Simulation summary

| compound | symmetry | case | functional | remark | result |
|---|---|---|---|---|---|
| zinc-blende InP | F-43m | Be on In's site next to Mg on In's site, charge 0, Cs symmetry, local vibrational mode: the highest of 11 found about its light atoms | DFT (r2SCAN) | the defect has a further local mode, which wasn't calculated; further local modes may be missing | kinetic energy distribution (KED) fraction for the Be atom in the defect 0.85; squared amplitude of the normalized mass-weighted eigenvector on a P atom 2.21 Å from the defect Be 0.06; squared amplitude of the normalized mass-weighted eigenvector on a P atom 2.24 Å from the defect Be 0.05; mode KE fraction on one P at 2.19 Å from defect Be (higher of 2 values) 0.02; mode KE fraction on one P at 2.19 Å from defect Be (lower of 2 values) 0.02; tilt of the defect Be atom's oscillation direction away from ⟨100⟩ 2 degrees |
| 4H-SiC | - | complex formed by vanadium substituting for silicon and carbon on the silicon site, 4H polytype, charge 0, C1 symmetry, local vibrational mode: the 3rd highest of 6, mostly of atoms other than the defect's C, in a phonon gap | DFT (r2SCAN) | - | mode KE fraction on one nearby V 0.02 |
| wurtzite ZnO | No. 186 | complex formed by the lithium interstitial and copper substituting for zinc, charge +1, C1 symmetry, local vibrational mode: the 2nd highest of 2, mostly of atoms other than the defect's Li, in a phonon gap | DFT (r2SCAN) | - | normalized kinetic energy distribution (KED) weight in the mode for a neighboring O atom 1.88 Å away from the defect's Li 0.52; mode KE fraction on one nearby O 0.12; squared amplitude of the normalized mass-weighted eigenvector on a Zn atom 2.47 Å from the defect Li 0.11; squared amplitude of the normalized mass-weighted eigenvector on a Zn atom 2.48 Å from the defect Li 0.10 |
| wurtzite GaN | No. 186 | complex formed by beryllium substituting for gallium and boron substituting for gallium, charge 0, Cs symmetry, local vibrational mode: the 4th highest of 11 | DFT (r2SCAN) | may lie within the host's longitudinal optical band | kinetic energy distribution (KED) fraction for the B atom in the defect 0.38; normalized kinetic energy distribution (KED) weight in the mode for a neighboring N atom 1.67 Å away from the defect's B 0.12; normalized kinetic energy distribution (KED) weight in the mode for a neighboring N atom 1.60 Å away from the defect's B 0.09; normalized kinetic energy distribution (KED) weight in the mode for a neighboring N atom 1.65 Å away from the defect's B 0.05; kinetic energy distribution (KED) fraction for the Be atom in the defect 0.05; normalized kinetic energy distribution (KED) weight in the mode for a neighboring N atom 1.66 Å away from the defect's B 0.04 |
| α-quartz GeO2 | P3121 | N on O's site next to interstitial H, charge +1, C1 symmetry, local vibrational mode: the highest of 3, mainly a stretch of N-H | DFT (r2SCAN) | - | kinetic energy distribution (KED) fraction for the H atom in the defect 0.93; kinetic energy distribution (KED) fraction for the N atom in the defect 0.07; tilt of the defect H atom's oscillation direction away from the c-axis 88 degrees |
| zinc-blende SiGe | - | complex formed by the oxygen interstitial and gallium substituting for silicon, an ordered alloy, charge -1, Cs symmetry, local vibrational mode: the 3rd highest of 3, in a phonon gap | DFT (r2SCAN) | - | kinetic energy distribution (KED) fraction for the O atom in the defect 0.26; fraction of the mode's kinetic energy on a nearby Ge atom (larger contribution of 2 such atoms) 0.13; fraction of the mode's kinetic energy on a nearby Ge atom (smaller contribution of 2 such atoms) 0.13; squared amplitude of the normalized mass-weighted eigenvector on a Si atom 1.61 Å from the defect O 0.11; mode KE fraction on one nearby Ga 0.04; tilt of the defect O atom's oscillation direction away from ⟨100⟩ 20 degrees |
| baddeleyite-type HfO2 | - | complex formed by silicon substituting for hafnium and lanthanum substituting for hafnium, charge -1, C1 symmetry, local vibrational mode: the highest of 3, mainly a stretch of O-Si | DFT (r2SCAN) | the structure may be metastable in r2SCAN | normalized kinetic energy distribution (KED) weight in the mode for a neighboring O atom 1.63 Å away from the defect's Si 0.74; kinetic energy distribution (KED) fraction for the Si atom in the defect 0.16; normalized kinetic energy distribution (KED) weight in the mode for a neighboring O atom 1.67 Å away from the defect's Si 0.04 |
| cubic Cu2O | No. 224 | complex formed by zinc substituting for copper and nitrogen substituting for oxygen, charge 0, C3v symmetry, local vibrational mode: the 2nd highest of 2, 2-fold degenerate | DFT (r2SCAN) | - | kinetic energy distribution (KED) fraction for the N atom in the defect 0.77; mode KE fraction on one Cu at 1.82 Å from defect N (higher of 2 values) 0.06; squared amplitude of the normalized mass-weighted eigenvector on a Cu atom 1.81 Å from the defect N 0.06; mode KE fraction on one Cu at 1.82 Å from defect N (lower of 2 values) 0.06 |